Calculated properties

Calculations on ScHf3As4 (I4/mmm) with r2SCAN yield an average atomic basin volume of scandium from Bader analysis of 10.8 Å3, an average atomic basin volume of hafnium from Bader analysis of 14.2 Å3 and an average atomic basin volume of arsenic from Bader analysis of 26.2 Å3.

Calculations on C8H6N6O5 (#2) with r2SCAN+rVV10 yield a ⟨q_Bader⟩(C) of 0.41 e, a ⟨q_Bader⟩(H) of 0.14 e, a ⟨q_Bader⟩(O) of -0.61 e and a ⟨q_Bader⟩(N) of -0.18 e.

Calculations on Ga9Zr2Sc (#123) with r2SCAN yield a shortest Ga–Ga distance of 2.87 Å, a shortest Sc–Ga bond length of 2.87 Å and a shortest Zr–Ga bond length of 2.88 Å.

With r2SCAN, we obtain for Sr3Cu2In3 (C2/m) an elastic modulus c44 of 24.3 GPa, an elastic modulus c55 of 12.8 GPa, an elastic modulus c66 of 34.6 GPa, an elastic modulus c15 of 1.5 GPa, an elastic modulus c25 of -0.4 GPa and an elastic modulus c35 of -2.0 GPa.